DFT results

Calculations on ordered CuIn$_{0.5}$Ga$_{0.5}$O$_{2}$ (space group P$\bar{3}$m1, no. 164) with r²SCAN yield an average electron effective mass of 0.48 m0.
With GLLB-SC, we obtain for Rb$_{2}$S$_{3}$ (space group Cmc2$_{1}$, no. 36) (-0.5% biaxial strain in the (100) plane) an average electron effective mass of 0.74 m0.
With PBEsol, we obtain for AlScO$_{3}$ (space group I4/mcm, no. 140) an average electron effective mass of 1.18 m0.
Calculations on AlSc$_{2}$Y$_{2}$N$_{5}$ (space group C2/m, no. 12) with r²SCAN yield an average electron effective mass of 0.30 m0.
Calculations on SnSi$_{2}$O$_{6}$ (space group C2, no. 5) (on the lattice of Si2GeO6) with mBJ yield an average electron effective mass of 0.71 m0.
Calculations on gamma-Ge3N4 (space group Fd-3m) with LDA yield an average electron effective mass of 0.18 m0.
With r²SCAN, we obtain for NbNa$_{3}$O$_{8}$ (space group I$\bar{4}$2m, no. 121) an average electron effective mass of 2.43 m0.
With PBE, we obtain for CaBaOSe (space group P4/mmm, no. 123) (at 1.5 GPa) an average electron effective mass of 0.39 m0.
Calculations on AlGaScN$_{3}$ (space group I4mm, no. 107) with PBEsol (remark: doubtful) yield an average electron effective mass of 0.24 m0.
With r²SCAN+rVV10, we obtain for Zr$_{2}$LaKO$_{6}$ (space group I$\bar{4}$2m, no. 121) (+2.4% biaxial strain in the (001) plane, other dimensions held) an average electron effective mass of 1.49 m0.
With r²SCAN+D3(BJ), we obtain for ordered BiSbS$_{1.5}$Te$_{1.5}$ (space group R3m, no. 160) (+3% biaxial strain in the (001) plane) an average electron effective mass of 0.23 m0.
Calculations on elpasolite ScNaCs$_{2}$Cl$_{6}$ with r²SCAN (remark: doubtful) yield an average electron effective mass of 2.94 m0.
With PBE, we obtain for InLuSi$_{2}$O$_{7}$ (space group C2, no. 5) an average electron effective mass of 0.45 m0.
Calculations on ordered Sn$_{0.5}$Si$_{0.5}$O$_{2}$ (space group P$\bar{4}$2$_{1}$m, no. 113) (-0.75% biaxial strain in the (001) plane) with PBE yield an average electron effective mass of 0.26 m0.
With RPBE, we obtain for Al4P3As (space group Cm) (remark: doubtful) an average electron effective mass of 0.34 m0.
Calculations on ordered In$_{0.25}$Ga$_{0.75}$Se$_{0.625}$S$_{0.375}$ (space group P3m1, no. 156) (+0.8% uniaxial strain along [11-20]) with PBE+D3(BJ) yield an average electron effective mass of 0.13 m0.